Relaxed structures from a DFT study of Zr(NEtMe)4 adsorbed on hydroxylated β-Ga2O3(010), with 5.8 terminal OH and 5.8 bridging OH per nm²

They can include metastable forms and reference structures, such as a clean host or a free molecule. Learned potentials proposed many of the starting structures, and made any amorphous part.

A slab (C12Ga72H80N4O132Zr), relaxed in r2SCAN+rVV10 with the first 96 atoms held:
301
Lattice="14.7104 0 0 -4.4115 14.0154 0 0 0 36" pbc="T T F"
H 5.008 3.412 5
H 8.441 8.084 5
H -2.836 12.756 5
H 7.893 0.431 5.139
H 9.498 3.09 5.079
H 11.326 5.103 5.139
H -1.779 7.761 5.079
H 0.048 9.774 5.139
H 1.654 12.433 5.079
H 12.635 1.206 5.336
H 1.358 5.877 5.336
H 4.791 10.549 5.336
O 10.323 3.502 5.364
O -0.954 8.173 5.364
O 2.478 12.845 5.364
O 8.291 1.228 5.535
O 11.724 5.899 5.535
O 0.447 10.571 5.535
O 13.489 1.048 5.75
O 2.212 5.719 5.75
O 5.645 10.391 5.75
O 5.102 3.71 5.909
O 8.535 8.382 5.909
O -2.743 13.053 5.909
H 9.914 0.889 6.333
H -1.364 5.561 6.333
H 2.069 10.233 6.333
H 1.033 0.65 6.401
H 2.525 4.18 6.381
H 4.466 5.321 6.401
H 5.958 8.852 6.381
H 7.899 9.993 6.401
H 9.391 13.524 6.381
H 6.854 3.917 6.567
H 10.287 8.589 6.567
H -0.99 13.261 6.567
Ga 7.335 1.66 7.008
Ga 10.814 2.934 6.998
Ga 10.768 6.331 7.008
Ga -0.463 7.606 6.998
Ga -0.509 11.003 7.008
Ga 2.97 12.278 6.998
O 10.57 1.066 7.053
O 0.916 1.293 7.136
O 2.615 3.455 7.065
O -0.707 5.738 7.053
O 4.349 5.965 7.136
O 6.048 8.127 7.065
O 2.726 10.41 7.053
O 7.782 10.637 7.136
O 9.481 12.798 7.065
O 5.57 1.182 7.155
Ga 13.85 2.091 7.242
O 7.525 3.516 7.152
O 12.559 3.455 7.205
O 9.003 5.854 7.155
Ga 2.572 6.763 7.242
O 1.282 8.126 7.205
O 10.958 8.188 7.152
O -2.274 10.526 7.155
Ga 6.005 11.435 7.242
O 4.715 12.798 7.205
O -0.319 12.86 7.152
Ga 4.351 2.613 7.259
Ga 7.784 7.285 7.259
Ga -3.493 11.957 7.259
Ga 8.394 4.597 8.533
Ga -2.884 9.269 8.533
Ga 0.549 13.941 8.533
Ga 9.758 0.061 8.556
Ga 1.77 0.637 8.643
O 8.154 1.129 8.585
O 3.483 1.302 8.596
O -0.02 3.383 8.602
O 9.978 3.512 8.553
Ga 1.696 4.046 8.585
Ga 13.19 4.732 8.556
Ga 5.202 5.309 8.643
O 11.587 5.801 8.585
O 6.916 5.973 8.596
O 3.413 8.055 8.602
O -1.3 8.184 8.553
Ga 5.129 8.718 8.585
Ga 1.913 9.404 8.556
Ga 8.636 9.98 8.643
O 0.309 10.472 8.585
O 10.349 10.645 8.596
O 6.846 12.727 8.602
O 2.133 12.855 8.553
Ga 8.562 13.39 8.585
O 13.198 1.173 8.746
O 1.921 5.845 8.746
O 5.354 10.517 8.746
O 4.974 3.508 8.767
O 8.407 8.18 8.767
O -2.871 12.852 8.767
O 10.553 1.046 10.038
O 7.614 3.644 10.047
O -0.722 5.71 10.041
O 11.042 8.316 10.04
O 2.699 10.39 10.043
O 5.621 1.148 10.133
Ga 7.352 1.836 10.067
Ga 10.793 2.861 10.071
O 12.538 3.526 10.139
O 9.054 5.822 10.134
Ga 10.786 6.508 10.069
Ga -0.477 7.524 10.059
O 1.26 8.199 10.14
O -2.223 10.494 10.125
Ga -0.486 11.173 10.077
Ga 2.948 12.205 10.069
O 4.691 12.87 10.134
O -0.226 12.983 10.051
O 0.94 1.202 10.187
Ga 14 2.179 10.21
Ga 4.153 2.492 10.22
O 2.506 3.479 10.156
O 4.372 5.867 10.19
Ga 2.725 6.852 10.216
Ga 7.582 7.164 10.22
O 5.936 8.147 10.157
O 7.803 10.54 10.185
Ga 6.154 11.52 10.211
Ga -3.692 11.839 10.21
O 9.373 12.824 10.152
Ga 11.793 9.216 11.55
Ga 9.809 0.141 11.561
O 8.165 1.14 11.566
O 10.002 3.543 11.59
Ga 8.356 4.545 11.564
Ga -1.467 4.812 11.569
O 11.596 5.804 11.567
O -1.278 8.207 11.567
Ga 1.96 9.49 11.572
O 0.307 10.481 11.591
O 10.305 10.563 11.641
O 6.864 12.806 11.64
O 2.162 12.886 11.59
Ga 0.513 13.883 11.57
Ga 1.71 0.542 11.734
O 3.449 1.214 11.655
O 13.278 1.281 11.747
O 4.88 3.391 11.745
O 0.003 3.465 11.66
Ga 1.747 4.136 11.71
Ga 5.146 5.203 11.735
O 6.881 5.887 11.662
O 3.429 8.136 11.653
O 8.307 8.064 11.745
Ga 5.176 8.799 11.717
Ga 8.573 9.874 11.73
O 5.425 10.617 11.745
O -2.96 12.743 11.735
Ga 8.601 13.482 11.7
O 1.99 5.952 11.752
O 10.605 1.156 13.015
O 7.552 3.517 13.004
O -0.687 5.839 13.032
O 10.976 8.178 12.973
O 2.747 10.498 13.03
O -0.281 12.863 13.019
Ga 7.329 1.712 13.084
Ga 10.821 2.958 13.129
Ga 10.767 6.374 13.09
Ga -0.464 7.644 13.105
O -2.247 10.367 13.131
Ga -0.544 11.066 13.11
Ga 2.986 12.298 13.124
O 5.62 1.035 13.172
Ga -0.67 2.286 13.237
O 12.531 3.642 13.162
O 9.053 5.705 13.175
Ga 2.756 6.953 13.244
O 1.249 8.308 13.175
Ga 6.196 11.623 13.229
Ga 10.969 11.743 13.213
O 9.387 12.837 13.243
O 4.698 12.979 13.151
O 0.937 1.201 13.274
Ga 4.123 2.4 13.257
O 2.533 3.489 13.256
O 4.361 5.882 13.256
Ga 7.562 7.086 13.267
O 5.967 8.167 13.272
O 7.793 10.548 13.254
Ga 9.935 0.256 14.523
Ga 8.191 4.394 14.52
Ga -1.361 4.948 14.543
Ga 11.592 9.056 14.496
Ga 2.07 9.609 14.544
Ga 0.368 13.731 14.539
O 3.529 1.13 14.615
O 8.173 1.068 14.601
O -0.076 3.581 14.614
O 6.964 5.82 14.636
O 11.61 5.752 14.63
O 3.365 8.237 14.591
O -1.35 8.276 14.627
O 0.307 10.446 14.638
O 10.379 10.499 14.603
O -2.795 12.76 14.611
O 6.815 12.905 14.588
O 13.203 1.28 14.735
O 4.999 3.482 14.651
O 9.925 3.543 14.664
O 8.449 8.155 14.658
O 5.363 10.625 14.736
O 2.128 12.896 14.663
Ga 1.791 0.609 14.822
Ga 1.691 4.048 14.808
Ga 5.203 5.339 14.819
O 1.94 5.92 14.767
Ga 5.111 8.756 14.811
Ga 8.622 10.01 14.824
Ga 8.562 13.42 14.796
H 5.668 3.069 15.228
H 9.12 7.749 15.242
H 8.054 1.722 15.33
H 11.447 6.462 15.32
H -1.26 7.55 15.3
H 0.214 11.133 15.347
H 2.213 12.172 15.346
H 10.015 2.819 15.351
H 13.849 1.467 15.453
H 2.621 6.083 15.469
H 6.003 10.817 15.461
H -2.905 12.311 15.46
O 10.905 7.96 15.845
O 7.45 3.302 15.874
O 10.282 1.289 16.024
O -0.861 6.08 16.004
O 2.442 10.633 16.046
O -0.223 12.735 16.002
H 0.098 6.072 16.149
O 0.815 0.993 16.295
O 4.229 5.772 16.278
O 7.671 10.461 16.289
H 11.146 1.15 16.423
O 2.204 3.386 16.398
H 12.166 3.498 16.354
O 5.595 8.193 16.449
O 9.156 12.851 16.397
H 3.284 10.444 16.47
H 1.218 1.784 16.699
H 3.072 3.714 16.66
H 10.034 5.058 16.741
H 4.62 6.571 16.677
H 11.348 8.101 16.736
H 6.425 8.592 16.738
H 8.074 11.245 16.699
H 9.862 13.427 16.725
H 7.65 3.546 16.782
H 11.347 10.601 16.805
H 0.302 12.858 16.798
H 0.58 8.169 16.936
H 2.146 7.367 17.101
H -1.066 9.476 17.112
H -2.024 11.672 17.294
C 12.224 3.656 17.457
H -0.315 3.895 17.513
C -2.654 10.833 17.605
H 13.843 2.24 17.702
C 1.258 7.698 17.662
N 11.859 5.003 17.812
C 10.433 5.222 17.759
H 11.486 2.948 17.87
C -1.756 9.643 17.947
C 13.609 3.276 17.955
H 10.176 6.247 18.035
N -2.464 8.387 18.225
H 2.116 5.143 18.295
H 1.594 8.508 18.328
H 9.887 4.544 18.437
Zr -1.495 6.491 18.367
N 0.603 6.605 18.358
H -3.243 11.159 18.462
H 10.272 9.061 18.685
H -1.135 9.93 18.811
H -1.052 3.375 19.042
C 1.54 5.719 19.036
C 11.14 8.587 19.162
H 3.201 7.077 19.416
H 0.957 4.99 19.609
H 10.815 7.631 19.578
C 2.53 6.416 19.968
H 11.437 9.216 20.013
H 11.725 4.443 20.215
H 0.076 8.224 20.213
N -1.674 6.073 20.401
H 3.151 5.671 20.471
H 2.019 7.006 20.73
C 12.307 4.959 20.978
H -1.385 8.794 21.041
C -0.501 8.161 21.138
H 12.984 4.223 21.444
C -0.897 6.728 21.45
H 0.005 6.137 21.684
H 11.62 5.296 21.769
H 0.118 8.566 21.942
H -1.492 6.732 22.377

A slab (C12Ga72H80N4O132Zr), relaxed in r2SCAN+rVV10 with the first 96 atoms held:
301
Lattice="14.7104 0 0 -4.4115 14.0154 0 0 0 36" pbc="T T F"
H 5.008 3.412 5
H 8.441 8.084 5
H -2.836 12.756 5
H 7.893 0.431 5.139
H 9.498 3.09 5.079
H 11.326 5.103 5.139
H -1.779 7.761 5.079
H 0.048 9.774 5.139
H 1.654 12.433 5.079
H 12.635 1.206 5.336
H 1.358 5.877 5.336
H 4.791 10.549 5.336
O 10.323 3.502 5.364
O -0.954 8.173 5.364
O 2.478 12.845 5.364
O 8.291 1.228 5.535
O 11.724 5.899 5.535
O 0.447 10.571 5.535
O 13.489 1.048 5.75
O 2.212 5.719 5.75
O 5.645 10.391 5.75
O 5.102 3.71 5.909
O 8.535 8.382 5.909
O -2.743 13.053 5.909
H 9.914 0.889 6.333
H -1.364 5.561 6.333
H 2.069 10.233 6.333
H 1.033 0.65 6.401
H 2.525 4.18 6.381
H 4.466 5.321 6.401
H 5.958 8.852 6.381
H 7.899 9.993 6.401
H 9.391 13.524 6.381
H 6.854 3.917 6.567
H 10.287 8.589 6.567
H -0.99 13.261 6.567
Ga 7.335 1.66 7.008
Ga 10.814 2.934 6.998
Ga 10.768 6.331 7.008
Ga -0.463 7.606 6.998
Ga -0.509 11.003 7.008
Ga 2.97 12.278 6.998
O 10.57 1.066 7.053
O 0.916 1.293 7.136
O 2.615 3.455 7.065
O -0.707 5.738 7.053
O 4.349 5.965 7.136
O 6.048 8.127 7.065
O 2.726 10.41 7.053
O 7.782 10.637 7.136
O 9.481 12.798 7.065
O 5.57 1.182 7.155
Ga 13.85 2.091 7.242
O 7.525 3.516 7.152
O 12.559 3.455 7.205
O 9.003 5.854 7.155
Ga 2.572 6.763 7.242
O 1.282 8.126 7.205
O 10.958 8.188 7.152
O -2.274 10.526 7.155
Ga 6.005 11.435 7.242
O 4.715 12.798 7.205
O -0.319 12.86 7.152
Ga 4.351 2.613 7.259
Ga 7.784 7.285 7.259
Ga -3.493 11.957 7.259
Ga 8.394 4.597 8.533
Ga -2.884 9.269 8.533
Ga 0.549 13.941 8.533
Ga 9.758 0.061 8.556
Ga 1.77 0.637 8.643
O 8.154 1.129 8.585
O 3.483 1.302 8.596
O -0.02 3.383 8.602
O 9.978 3.512 8.553
Ga 1.696 4.046 8.585
Ga 13.19 4.732 8.556
Ga 5.202 5.309 8.643
O 11.587 5.801 8.585
O 6.916 5.973 8.596
O 3.413 8.055 8.602
O -1.3 8.184 8.553
Ga 5.129 8.718 8.585
Ga 1.913 9.404 8.556
Ga 8.636 9.98 8.643
O 0.309 10.472 8.585
O 10.349 10.645 8.596
O 6.846 12.727 8.602
O 2.133 12.855 8.553
Ga 8.562 13.39 8.585
O 13.198 1.173 8.746
O 1.921 5.845 8.746
O 5.354 10.517 8.746
O 4.974 3.508 8.767
O 8.407 8.18 8.767
O -2.871 12.852 8.767
O 10.551 1.046 10.038
O 7.613 3.646 10.047
O -0.728 5.718 10.038
O 11.045 8.317 10.048
O 2.703 10.391 10.04
O -0.232 12.987 10.046
O 5.62 1.151 10.131
Ga 7.351 1.838 10.066
Ga 10.793 2.861 10.071
O 12.535 3.527 10.137
O 9.054 5.822 10.132
Ga 10.786 6.508 10.069
Ga -0.483 7.533 10.068
O 1.259 8.199 10.137
O -2.225 10.494 10.133
Ga -0.493 11.178 10.068
Ga 2.948 12.206 10.073
O 4.691 12.871 10.136
O 0.94 1.198 10.187
Ga 14.001 2.177 10.211
Ga 4.15 2.495 10.219
O 2.504 3.478 10.156
O 4.373 5.87 10.188
Ga 2.724 6.851 10.211
Ga 7.585 7.165 10.221
O 5.939 8.148 10.156
O 7.806 10.54 10.187
Ga 6.157 11.521 10.21
Ga -3.693 11.837 10.22
O 9.372 12.821 10.156
Ga 9.807 0.142 11.56
O 8.161 1.141 11.565
O -0.002 3.465 11.647
O 10.001 3.545 11.589
Ga 8.357 4.547 11.564
Ga -1.471 4.814 11.561
O 11.593 5.811 11.572
O 3.434 8.139 11.648
O -1.277 8.219 11.583
Ga 11.787 9.216 11.566
Ga 1.964 9.489 11.565
O 0.315 10.483 11.57
O 6.865 12.808 11.644
O 2.156 12.891 11.592
Ga 0.51 13.89 11.559
Ga 1.713 0.533 11.732
O 3.448 1.218 11.658
O 13.271 1.277 11.745
O 4.88 3.396 11.742
Ga 1.741 4.134 11.711
Ga 5.148 5.207 11.732
O 6.884 5.89 11.662
O 1.993 5.95 11.745
O 8.315 8.064 11.745
Ga 5.181 8.8 11.715
Ga 8.58 9.876 11.73
O 5.426 10.618 11.741
O 10.314 10.56 11.659
O -2.964 12.737 11.743
Ga 8.609 13.475 11.711
O 10.596 1.159 13.016
O 7.553 3.518 13.003
O -0.683 5.833 13.014
O 10.988 8.186 13.007
O 2.744 10.509 13.023
O -0.291 12.86 13.001
Ga 7.328 1.714 13.083
Ga 10.816 2.961 13.129
Ga 10.765 6.382 13.095
Ga -0.461 7.636 13.122
Ga -0.522 11.056 13.087
Ga 2.969 12.311 13.136
O 5.615 1.041 13.17
Ga -0.675 2.285 13.23
O 12.528 3.639 13.16
O 9.052 5.707 13.175
Ga 2.758 6.957 13.23
O 1.253 8.309 13.157
O -2.233 10.381 13.175
O 7.795 10.559 13.248
Ga 6.188 11.626 13.224
O 4.684 12.981 13.153
O 0.931 1.218 13.252
Ga 4.123 2.42 13.258
O 2.533 3.502 13.263
O 4.366 5.893 13.251
Ga 7.568 7.088 13.268
O 5.975 8.172 13.271
Ga 10.992 11.754 13.26
O 9.403 12.842 13.263
Ga 9.929 0.257 14.523
Ga 8.185 4.393 14.525
Ga -1.348 4.939 14.525
Ga 11.616 9.06 14.535
Ga 2.082 9.607 14.531
Ga 0.344 13.749 14.509
O 8.164 1.055 14.602
O 3.526 1.157 14.63
O 4.995 3.497 14.646
O -0.061 3.571 14.587
O 11.597 5.736 14.627
O 6.964 5.824 14.64
O 3.371 8.241 14.586
O 0.314 10.406 14.611
O 10.388 10.495 14.635
O -2.84 12.833 14.648
O 6.807 12.91 14.579
O 13.21 1.284 14.739
O 9.915 3.534 14.666
O 1.936 5.953 14.745
O -1.355 8.217 14.653
O 8.459 8.16 14.654
O 5.35 10.633 14.727
O 2.075 12.896 14.676
Ga 1.763 0.674 14.818
Ga 1.687 4.083 14.808
Ga 5.198 5.351 14.817
Ga 5.114 8.763 14.805
Ga 8.624 10.018 14.815
Ga 8.552 13.43 14.802
H 5.686 3.092 15.207
H 9.173 7.772 15.202
H -2.151 12.43 15.21
H 8.033 1.709 15.33
H 11.471 6.413 15.342
H -1.259 7.489 15.334
H 0.192 11.053 15.344
H 10.011 2.812 15.351
H 6.01 10.812 15.443
H 2.159 12.169 15.359
H 13.86 1.466 15.459
H 2.595 6.133 15.46
O 7.41 3.271 15.842
O 10.891 7.963 15.878
O -0.399 12.665 15.863
O 10.291 1.285 16.028
O -0.951 5.988 16.012
O 2.432 10.642 16.033
O 0.801 1.102 16.286
O 4.239 5.791 16.284
H -0.056 5.872 16.346
O 7.617 10.464 16.253
H 11.146 1.112 16.431
O 2.177 3.52 16.444
O 5.611 8.219 16.447
H 3.292 10.491 16.436
O 9.032 12.863 16.441
H 9.514 5.216 16.638
H 1.19 1.904 16.679
H 3.009 3.923 16.722
H 4.63 6.591 16.678
H 6.418 8.67 16.727
H 7.999 11.267 16.651
H 9.857 13.275 16.729
H 7.56 3.537 16.754
H 11.028 8.248 16.806
H -2.019 10.608 16.842
H -0.286 12.946 16.774
H 8.152 7.131 17.107
H -1.236 9.03 17.069
H 10.457 10.605 17.251
H 11.039 3.383 17.384
H 11.832 4.964 17.441
C -1.444 9.991 17.542
C 9.687 5.021 17.718
H -0.486 10.492 17.705
C 11.039 4.355 17.879
H 8.893 4.316 18.033
H 9.226 9.698 18.108
C 8.277 6.885 18.172
C 10.208 10.162 18.224
H -1.755 6.773 18.291
N 9.554 6.25 18.446
H 7.429 6.241 18.455
H 8.16 7.815 18.745
N 11.19 9.191 18.68
C -2.202 9.794 18.849
H 11.268 4.203 18.937
H 10.1 10.997 18.936
H -0.999 5.401 19.084
C -1.316 6.441 19.242
H -0.417 7.053 19.398
H -2.306 10.764 19.363
H -1.597 9.164 19.51
Zr 10.693 7.425 19.704
N 12.434 6.561 20.323
H 8.225 6.143 20.918
H 10.747 10.223 21.168
N 9.519 7.737 21.377
H -1.546 4.995 21.51
H 0.276 6.7 21.545
C -1.809 6.062 21.602
C 8.346 6.931 21.664
H 7.427 7.535 21.672
H 11.814 9.064 21.978
C 10.899 9.655 22.089
C -0.609 6.817 22.171
H 12.068 6.122 22.308
H -0.827 7.884 22.255
C 9.707 8.762 22.384
H 8.799 9.382 22.47
H 8.426 6.447 22.649
H 11.063 10.364 22.901
H -0.361 6.439 23.165
H 9.84 8.287 23.371

A slab (C12Ga72H80N4O132Zr), relaxed in r2SCAN+rVV10 with the first 96 atoms held:
301
Lattice="14.7104 0 0 -4.4115 14.0154 0 0 0 36" pbc="T T F"
H 5.008 3.412 5
H 8.441 8.084 5
H -2.836 12.756 5
H 7.893 0.431 5.139
H 9.498 3.09 5.079
H 11.326 5.103 5.139
H -1.779 7.761 5.079
H 0.048 9.774 5.139
H 1.654 12.433 5.079
H 12.635 1.206 5.336
H 1.358 5.877 5.336
H 4.791 10.549 5.336
O 10.323 3.502 5.364
O -0.954 8.173 5.364
O 2.478 12.845 5.364
O 8.291 1.228 5.535
O 11.724 5.899 5.535
O 0.447 10.571 5.535
O 13.489 1.048 5.75
O 2.212 5.719 5.75
O 5.645 10.391 5.75
O 5.102 3.71 5.909
O 8.535 8.382 5.909
O -2.743 13.053 5.909
H 9.914 0.889 6.333
H -1.364 5.561 6.333
H 2.069 10.233 6.333
H 1.033 0.65 6.401
H 2.525 4.18 6.381
H 4.466 5.321 6.401
H 5.958 8.852 6.381
H 7.899 9.993 6.401
H 9.391 13.524 6.381
H 6.854 3.917 6.567
H 10.287 8.589 6.567
H -0.99 13.261 6.567
Ga 7.335 1.66 7.008
Ga 10.814 2.934 6.998
Ga 10.768 6.331 7.008
Ga -0.463 7.606 6.998
Ga -0.509 11.003 7.008
Ga 2.97 12.278 6.998
O 10.57 1.066 7.053
O 0.916 1.293 7.136
O 2.615 3.455 7.065
O -0.707 5.738 7.053
O 4.349 5.965 7.136
O 6.048 8.127 7.065
O 2.726 10.41 7.053
O 7.782 10.637 7.136
O 9.481 12.798 7.065
O 5.57 1.182 7.155
Ga 13.85 2.091 7.242
O 7.525 3.516 7.152
O 12.559 3.455 7.205
O 9.003 5.854 7.155
Ga 2.572 6.763 7.242
O 1.282 8.126 7.205
O 10.958 8.188 7.152
O -2.274 10.526 7.155
Ga 6.005 11.435 7.242
O 4.715 12.798 7.205
O -0.319 12.86 7.152
Ga 4.351 2.613 7.259
Ga 7.784 7.285 7.259
Ga -3.493 11.957 7.259
Ga 8.394 4.597 8.533
Ga -2.884 9.269 8.533
Ga 0.549 13.941 8.533
Ga 9.758 0.061 8.556
Ga 1.77 0.637 8.643
O 8.154 1.129 8.585
O 3.483 1.302 8.596
O -0.02 3.383 8.602
O 9.978 3.512 8.553
Ga 1.696 4.046 8.585
Ga 13.19 4.732 8.556
Ga 5.202 5.309 8.643
O 11.587 5.801 8.585
O 6.916 5.973 8.596
O 3.413 8.055 8.602
O -1.3 8.184 8.553
Ga 5.129 8.718 8.585
Ga 1.913 9.404 8.556
Ga 8.636 9.98 8.643
O 0.309 10.472 8.585
O 10.349 10.645 8.596
O 6.846 12.727 8.602
O 2.133 12.855 8.553
Ga 8.562 13.39 8.585
O 13.198 1.173 8.746
O 1.921 5.845 8.746
O 5.354 10.517 8.746
O 4.974 3.508 8.767
O 8.407 8.18 8.767
O -2.871 12.852 8.767
O 10.551 1.045 10.037
O 7.611 3.645 10.046
O -0.725 5.712 10.043
O 2.71 10.392 10.032
O -0.237 12.986 10.045
O 5.614 1.155 10.133
Ga 7.35 1.837 10.066
Ga 10.799 2.861 10.067
O 12.539 3.524 10.128
O 9.059 5.819 10.128
Ga 10.799 6.498 10.092
Ga -0.483 7.526 10.059
O 5.949 8.15 10.148
O 1.26 8.199 10.136
O 11.047 8.312 10.056
O -2.227 10.492 10.143
Ga -0.496 11.175 10.071
Ga 2.949 12.208 10.069
O 4.693 12.872 10.142
O 0.94 1.196 10.186
Ga 14.001 2.176 10.214
Ga 4.145 2.497 10.218
O 2.504 3.484 10.158
O 4.376 5.875 10.185
Ga 2.724 6.851 10.208
Ga 7.593 7.162 10.21
O 7.805 10.541 10.186
Ga 6.158 11.526 10.208
Ga -3.684 11.835 10.225
O 9.372 12.807 10.154
Ga 9.813 0.151 11.562
O 8.156 1.135 11.567
O 0.007 3.459 11.645
O 9.999 3.535 11.584
Ga 8.371 4.548 11.555
Ga -1.476 4.807 11.573
O 11.604 5.819 11.594
O 6.886 5.891 11.649
O 3.443 8.14 11.64
O -1.27 8.22 11.574
Ga 11.775 9.189 11.591
Ga 1.974 9.492 11.556
O 0.323 10.483 11.572
O 2.146 12.899 11.577
Ga 0.495 13.894 11.558
Ga 1.692 0.537 11.741
O 3.43 1.221 11.663
O 13.29 1.256 11.743
O 4.86 3.401 11.745
Ga 1.738 4.141 11.713
Ga 5.149 5.208 11.725
O 2.001 5.957 11.745
O 8.331 8.068 11.737
Ga 5.183 8.806 11.695
Ga 8.58 9.88 11.726
O 5.438 10.62 11.745
O 10.318 10.551 11.674
O 6.87 12.808 11.652
Ga 8.623 13.462 11.715
O -2.98 12.74 11.758
O 10.59 1.163 13.023
O 7.538 3.523 12.989
O -0.622 5.819 13.018
O 2.777 10.523 12.992
O -0.305 12.855 12.998
Ga 7.31 1.72 13.075
Ga 10.824 2.971 13.127
O 12.544 3.593 13.094
Ga -0.411 7.621 13.075
O 10.984 8.17 13.058
O 1.292 8.325 13.148
Ga -0.511 11.046 13.094
Ga 2.957 12.332 13.119
O 5.595 1.049 13.158
Ga -0.691 2.299 13.237
O 9.061 5.7 13.163
O 4.36 5.889 13.247
Ga 10.823 6.338 13.195
Ga 2.77 6.969 13.226
Ga 7.585 7.072 13.218
O 5.975 8.154 13.234
O -2.224 10.383 13.193
Ga 6.197 11.632 13.223
O 4.684 12.974 13.164
O 0.919 1.231 13.268
Ga 4.1 2.416 13.257
O 2.513 3.513 13.281
O 7.796 10.543 13.255
Ga 10.99 11.728 13.275
O 9.401 12.818 13.276
Ga 9.918 0.252 14.518
Ga 8.193 4.407 14.493
Ga -1.391 5.003 14.537
Ga 2.134 9.646 14.519
Ga 0.326 13.742 14.506
O 3.511 1.146 14.638
O 8.154 1.069 14.591
O 4.984 3.481 14.648
O -0.115 3.624 14.631
O 11.644 5.692 14.644
O 6.956 5.829 14.61
O -1.279 8.242 14.587
O 3.404 8.255 14.604
Ga 11.678 9.03 14.563
O 0.373 10.435 14.616
O 2.063 12.936 14.648
O 6.806 12.904 14.584
O 13.208 1.278 14.749
O 9.904 3.521 14.669
O 8.409 8.098 14.729
O 10.391 10.427 14.651
O -2.867 12.822 14.67
Ga 1.747 0.666 14.827
Ga 1.647 4.105 14.813
Ga 5.202 5.329 14.795
O 1.931 5.978 14.754
Ga 5.16 8.742 14.782
Ga 8.631 9.971 14.806
O 5.39 10.616 14.774
Ga 8.552 13.423 14.808
H 5.695 3.081 15.188
H -2.183 12.414 15.234
H 8.025 1.705 15.331
H 9.965 2.78 15.336
H -1.208 7.542 15.282
H 0.225 11.094 15.338
H 2.196 12.194 15.324
H 7.789 7.852 15.446
H 13.86 1.46 15.469
H 2.582 6.157 15.472
H 6.09 10.791 15.453
O 7.415 3.308 15.837
O 2.655 10.78 15.918
O -0.402 12.634 15.867
O 10.248 1.257 16.043
H 3.617 10.826 15.977
O -0.925 6.082 16.133
H 0.665 8.012 16.177
O 11.446 8.206 16.239
O 0.792 1.119 16.292
H 11.9 3.34 16.34
H 11.268 5.447 16.296
O 4.288 5.782 16.285
H 9.122 6.286 16.274
O 5.965 8.13 16.296
O 7.684 10.437 16.286
H 0.014 6.021 16.351
O 9.022 12.847 16.448
H 11.098 1.084 16.459
O 2.147 3.552 16.452
H 10.602 8.443 16.635
H 1.188 1.923 16.675
H 7.464 3.624 16.742
H 3.005 3.913 16.708
H 4.705 6.553 16.7
H 8.09 11.245 16.656
H 9.861 13.228 16.736
H 6.385 8.869 16.761
H -0.272 12.911 16.777
H 1.068 9.492 17.04
H 2.909 7.952 17.241
C 0.809 8.436 17.18
C 12.075 3.875 17.279
H 9.576 3.992 17.298
N 11.329 5.155 17.295
C 9.039 6.083 17.346
H 13.143 4.044 17.405
H 7.991 5.877 17.576
C 9.938 4.93 17.74
C 2.01 7.747 17.827
H 1.88 6.662 17.879
H 9.33 6.995 17.873
N -0.434 8.358 17.928
Zr -2.073 7.084 18.013
H 11.314 9.95 17.991
H 11.734 3.233 18.09
H 9.658 9.5 18.451
H -0.429 10.411 18.467
H 9.925 4.786 18.825
H 2.184 8.114 18.84
C 10.714 9.487 18.777
C -0.457 9.415 18.937
N 11.186 8.147 19.082
N -1.363 5.915 19.598
H -1.356 9.351 19.552
H 0.405 9.351 19.616
H 10.774 10.151 19.649
H 0.476 6.913 19.725
H 11.69 4.666 19.768
H 13.231 3.847 19.959
C 12.682 4.771 20.209
H 0.55 5.201 20.17
C -0.063 6.115 20.224
H 10.685 6.553 20.335
C 10.559 7.639 20.294
H 9.471 7.818 20.254
H -0.149 6.382 21.285
H -2.517 8.04 21.644
C 11.123 8.243 21.579
H 10.976 9.323 21.616
C 12.517 4.819 21.728
H 11.889 3.986 22.052
H 12.046 5.748 22.05
H -1.238 4.727 22.245
H 10.635 7.814 22.458
